Computed values

We ran HSE06 ΔSCF on r²SCAN+rVV10 geometries on a C atom (in C5H9O2; bonded to 3 H and C; one of 2 alike) of reacted acetylacetone (enol) (turned into C5H9O2 (with H from the slab, on Si)) on Si(111) surface with each outermost Si atom capped by one H atom (adsorption density 0.87 nm⁻²) (remark: not checked against measurements; other products may be lower) and found that its core-level C 1s binding-energy shift (relative to C bonded to 3 H and C in gaseous Hacac, a mean over 2 such atoms) is -1.72 eV.
When a Si atom (bonded to 1 H at 1.59 Å and 3 Si at 2.34 to 2.35 Å; bonded to the added H; 7.6 Å into the Si from the other interface) at interstitial H (charge +1; 9.0 Å into the Si from the interface) in a stack of SiO₂/Si(111) stack is calculated with HSE06 ΔSCF (remark: atoms' shifts narrowly missed their lab check; one small model of the interface; the frozen core made Si's shifts 12% too large in test molecules), the core-level Si 2p binding-energy shift (relative to the same atom without the defect) is 1.14 eV.
When a C atom (bonded to 2 C, and to Ru of the surface) of intact adsorbed dicobalt hexacarbonyl tert-butylacetylene on bare, unpassivated (110) RuAl (adsorption density 1.00 nm⁻²) is calculated with PBEsol ΔSCF on r²SCAN+rVV10 geometries (remark: its lab check passed, but had no case like this; partly dissociated, with a bond stretched by over 18%; at best metastable, as a reacted form is lower), the core-level C 1s binding energy (from the Fermi level, calibrated to one measured line) is 283.95 eV.
We ran ωB97X-D3(BJ) on the transition state of the gas-phase oxygen transfer Mo(EtCp)2 + N2O → MoO(EtCp)2 + N2 (triplet path) and found that its N-O distance (breaking bond) is 1.48 Å, its N-O Mayer bond order (breaking bond) is 0.81, its Mo-O distance (forming bond) is 2.05 Å and its Mo-O Mayer bond order (forming bond) is 0.64.
When AbC BaC-stacked SnSSe on HfSe₂, with SnSSe ordered S-Sn-Se from the bottom (sites labeled bottom to top, uppercase for anions and lowercase for cations, strained to the same lattice parameter) is calculated with optB86b-vdW (remark: not checked against measurements), the electrostatic potential step (vacuum above minus below) is 180.7 mV, the interlayer shear mode of rigid layers is 13.4 cm-1 and the interlayer breathing mode of rigid layers is 28.3 cm-1.
When an O atom (bonded to 1 Hf at 1.98 Å and 3 Ta at 2.06 to 2.49 Å; 1.1 Å from the defect's centre; 1.2 Å outside the electrode's outer plane) at an N vacancy (0.3 Å outside the electrode's outer plane) in a stack of amorphous HfO₂ layer between (001)-oriented TaN electrodes with an additional 4.8 oxygen atoms per square nanometre is calculated with r²SCAN ΔSCF (remark: atoms' shifts narrowly missed their lab check; one small model of the interface; the stack has a lower, rebuilt form; includes a wider rearrangement of the stack; atoms move off their sites), the core-level O 1s binding-energy shift (relative to the same atom without the defect) is 0.87 eV.
When the reaction Cl(g) → Cl(surface) on pristine p(2×2)-reconstructed Si₀.₅Ge₀.₅(100) slab with tilted dimers after Cl adsorption at 9.8 per nm² (1.23 nm² surface cell) is calculated with RPBE//r²SCAN+rVV10 (remark: r2SCAN+rVV10 missed its lab check on metals; a rebuilt layer, which a real surface needn't reach; one random arrangement of the alloy), the mean reaction energy (from zero up to this coverage) is -3.02 eV.
We ran r²SCAN molecular dynamics on the recoil ejection of Al from the surface of clean Al(111) + 3.6 O/nm² (kick along the outward normal to Al, 6 Al-Al and 2 Al-O bonds to the surface, 0.61 Å below the highest atom, 0.83 nm² cell at 0 K, one trajectory at 6.779 eV recoil) and found that its rise of the Al (at 66.47 fs) is 3.55 Å, its rise of the Al (at 83.8 fs) is 4.06 Å, its rise of the Al (at 104.8 fs) is 4.54 Å and its rise of the Al (at 128.79 fs) is 5.02 Å.
When the gas-phase protolysis RhF6 + CH3CH(CH3)OH → Rh(CH3CH(CH3)O)F5 + HF is calculated with ωB97X-D3(BJ), the activation entropy at 298 K and 1 bar (from separated reactants, quartet path) is -134.9 J/(mol K) and the zero-point contribution to the activation enthalpy (from separated reactants, quartet path) is -6.6 kJ/mol.
When a Ge_In center in cubic InAl₃As₄ (indium aluminum arsenide) (P-43m, #215) (chemically ordered alloy) is calculated with DD-RSH-CAM (remark: not converged with the cell's size; a lower state may be missing; a charge may not be stable; this method missed its lab check), the transition level above valence band (+1/0) is 1.92 eV, the transition level below conduction band (+1/0) is 0.34 eV, the transition level above valence band (0/-1) is 2.15 eV and the transition level below conduction band (0/-1) is 0.11 eV.
We ran HSE06 on r²SCAN geometries on an O atom (bonded to 3 Ga; 3.46 Å from the defect) at interstitial H (charge -1; as a hydroxyl; nearest metals Ga at 2.4 Å, Zn at 2.5 Å, Zn at 2.7 Å, Ga at 3.2 Å and Ga at 3.2 Å) in a-Ga-Zn-O (cation ratio Ga:Zn = 2:1) (remark: such values missed their lab check; a learned potential made the glass; metals trap two of the electrons) and found that its quadrupole coupling C_Q of ¹⁷O is 5.41 MHz.
We ran rev-vdW-DF2 on an ordered monolayer of the thiol C18H38S (R-SH → RS* + H*, R = octadecyl, H* on a surface anion) on unpassivated (110) face of rutile-structured GeO₂ (surface density 2.8 molecules per nm², 1 in each cell) (remark: this kind of calculation missed its lab check; sensitive to the slab's thickness) and found that its monolayer thickness (from the uncoated surface's top atom to the molecules', not counting H) is 12.1 Å.
We ran PBEsol ΔSCF on r²SCAN+rVV10 geometries on a surface Ga atom (bonded to 3 N, and to Br of the adsorbate; 0.2 Å below the adsorbate-free surface's top heavy atom) beside intact adsorbed HBr on bare, unpassivated (10-10) GaN (adsorption density 1.01 nm⁻²) (remark: its lab check passed, but had no case like this; at best metastable, as a reacted form is lower) and found that its core-level Ga 2p3/2 binding-energy shift (relative to the substrate's own line) is 0.54 eV.
We ran harmonic transition-state theory on RPBE//rev-vdW-DF2 on I loss from MoI₄* to give MoI₃* and I* on the Si-terminated (110) facet of Mo₃Si already carrying 7.4 Cl adatoms per nm² (surface cell area 1.35 nm²) (remark: the layer rearranges into a higher form than its reference, and a lower one may exist; any barrier to entering the layer is left out; may be too fast, as any rise to the separated fragments isn't counted) and found that its log10 of the reaction probability per collision from the gas (300 °C, if the layer doesn't block it) is -14.4.
We ran LDA on perovskite BaZrO₃:La,Li (1 La_Ba + 1 Li_Ba per 8 f.u.) (lowest-energy configuration found, zero stress, space group Pm, pseudocubic axes a ≤ b ≤ c, single-domain response at 0 K and constant strain) (remark: the same calculation in r2SCAN+rVV10 missed its lab check; the cell is polar, so this may be a frozen ferroelectric's response) and found that its mean static permittivity is 49.5, its static permittivity along a is 47.8, its static permittivity along b is 43.6 and its static permittivity along c is 57.0.
We ran LDA on antipolar orthorhombic (Pbca) HfO2 with Al on 6.25% of the cation sites, Gd on 6.25% of the cation sites and compensating vacancies on 3.12% of the O sites (stress-free, one quasi-random Hf28Al2Gd2O62 cell) (remark: not checked against measurements) and found that its shortest edge of the pseudocubic cell is 4.977 Å, its middle edge of the pseudocubic cell is 5.011 Å and its longest edge of the pseudocubic cell is 5.150 Å.